Computed values

r2SCAN+SOC predicts that ThRhAs (F-43m) has a calculated band gap of 0.78 eV.

N12 gives Fe₆GaSi (P-6m2) a calculated band gap of 0.00 eV.

WC gives CuInSn2O6 (R3) a calculated band gap of 0.00 eV.

HSE06 gives ordered Sr₂InZn₃Sn₁.₅Ge₂.₅ (Fmm2) ((001) biaxial strain, ε = +1.5%) a calculated band gap of 0.00 eV.

PBEsol gives Sc₂IrRuCo₄C₂ (I4/mmm) a calculated band gap of 0.00 eV.

r²SCAN predicts that Mg2VO3 (Immm) (+1% uniaxial strain along [010]) has a calculated band gap of 2.09 eV.

r2SCAN0 gives CdZnGeSe₄ (I-4) ((001) biaxial strain, ε = -1.5%) a calculated band gap of 2.75 eV.

WC predicts that ordered Sc₀.₂₅Al₀.₅Ga₀.₂₅N (Cmmm) has a calculated band gap of 2.09 eV.

HSE06 predicts that Au₅NiSb (P4/mmm) has a calculated band gap of 0.00 eV.

DD-r2SCANH gives InGa₂Al₃As₆ (P3m1) (under uniaxial strain of +1.6% in the [11-20] direction) a calculated band gap of 1.27 eV.

r²SCAN predicts that Cu2HgSnSTe3 (Cm) has a calculated band gap of 0.00 eV.

B3LYP gives Mg₂SnCdSe₄ (C2/m) a calculated band gap of 1.20 eV.